First-principles data

Au2ZnGa3 [P4/nmm], (201) surface
functional: r2SCAN
work function Φ: 4.40 eV

V9InSn2(001) surface [Cmcm]
functional: r2SCAN
work function Φ: 4.48 eV

ZrTiVMn3 [P63mc], (10-10) surface, no spin
functional: PBEsol
work function Φ: 3.78 eV

NbMoMnB2 [P4/mbm], (310) surface
functional: r2SCAN
work function Φ: 4.17 eV

YThCrCoSi4(016) surface [Pmmn]
functional: r2SCAN
work function Φ: 4.00 eV

TiMn8Ir5(131) surface [Cmmm]
functional: r2SCAN
work function Φ: 4.26 eV

ReIr(001) surface [Pmma]
functional: r2SCAN
work function Φ: 5.11 eV

WGe2(110) surface [I4/mmm]
functional: r2SCAN
work function Φ: 4.31 eV

YSbSe [P4/nmm], (111) surface
functional: r²SCAN+D4
work function Φ: 3.88 eV

Cu2GeSb2S6(010) surface [Cm]
functional: r²SCAN+rVV10
work function Φ: 5.04 eV

WOs(100) surface [Pmma]
functional: r2SCAN
work function Φ: 4.87 eV

ZrTiCrMn3(21-30) surface [P6_3mc]
functional: r2SCAN
work function Φ: 3.96 eV

VCoRuSi(101) surface [P4/nmm]
functional: r2SCAN
work function Φ: 4.87 eV

LaCo4Ru(110) surface [Cmmm]
functional: r2SCAN
work function Φ: 2.74 eV

Pt2In3Al2 [Immm], (010) surface
functional: r2SCAN
work function Φ: 4.17 eV

Sc3RhC4(001) surface [Immm]
functional: r2SCAN
work function Φ: 1.95 eV

CrGa(102) surface [Pnma]
functional: r2SCAN
work function Φ: 4.41 eV

Mn2B5 [P63/mmc], (10-11) surface, no spin
functional: r2SCAN
work function Φ: 4.91 eV

Na2NiCoO4 [Imma], (110) surface
functional: r2SCAN
work function Φ: 3.95 eV

Nb2WCoB3(041) surface [Cmcm]
functional: r2SCAN
work function Φ: 4.22 eV

Hf4Ta2C3N2(01-18) surface [R-3m]
functional: r2SCAN
work function Φ: 2.99 eV

Y8CoPd7Sb8 [F-43m], (100) surface, no spin
functional: r²SCAN+rVV10
work function Φ: 3.90 eV

SmTc2Si2(116) surface [I4/mmm]
functional: r2SCAN
work function Φ: 4.03 eV

FeCo2B(110) surface [Pnma]
functional: r2SCAN
work function Φ: 4.87 eV

BiInO2 [P63/mmc], (10-11) surface
functional: r²SCAN+rVV10
work function Φ: 4.54 eV

FeCo4SiB2(102) surface [I4/mcm]
functional: r2SCAN
work function Φ: 4.78 eV

CoNiGe(100) surface [Pnma]
functional: r2SCAN
work function Φ: 4.42 eV

Co5Al4Si(110) surface [P4/mmm]
functional: r2SCAN
work function Φ: 4.97 eV

DyPtAu(110) surface [I4mm]
functional: r2SCAN
work function Φ: 3.68 eV

La5Ni2 [C2/c], (100) surface, no spin
functional: r2SCAN
work function Φ: 2.56 eV

CrTc2O2F7(10-1) surface [C2]
functional: r²SCAN+U
work function Φ: 6.14 eV

NbRe2Rh5 [Pmmn], (102) surface
functional: r2SCAN
work function Φ: 4.46 eV